DFT results

At the HSE06 ΔSCF on r2SCAN+rVV10 geometries level, a C atom (in C12H28HfO4; bonded to 3 H and C; one of 8 alike) of reacted Hf(OiPr)4 (split into C9H21HfO3 (on O) and C3H7O (on Si)) on non-crystalline SiO2 carrying 4.1 OH per nm² of surface (adsorption density 0.34 nm⁻²) (remark: its lab check passed, but had no case like this; one small patch, and a learned potential made the glass; the surface is metastable, as it has a lower form; other products may be lower) shows a C 1s binding energy (referenced to the vacuum level of the adsorbate-free surface, calibrated to one measured line) of 290.07 eV.